Task: estimate the PBEsol+DMFT result for dimolybdenum nitride in #194.
Answer: maximum dynamically screened moment of a d shell in the paramagnetic state 0.132 μ_B, largest instantaneous d-shell moment m_inst 1.726 μ_B and effective mass enhancement 1.132

Q: What does GGA-PBEsol give for Pb7S5SeTe in R3m (remark: doubtful: the gap is so narrow that the bands may be inverted)?
A: The orientationally averaged effective hole mass (harmonic average) is 0.105 mₑ.

Q: What does HISS give for 8H-zinc sulphide (under biaxial strain of -3.6% in the (10-10) plane)?
A: The calculated lowest direct band-gap energy E_dir is 3.996 eV, the elastic strain energy is 24.06 meV per atom and the avg. in-plane stress (+ = tension) is -5.567 GPa.
When unstrained ZnS (8H, P63mc) is measured, the band gap is 3.83 eV.

Q: What does BLYP give for Zn3Pt3Zr2Hf in #38 (remark: doubtful: it includes the strain energy of another functional's geometry)?
A: The E_form is -0.84 eV per atom.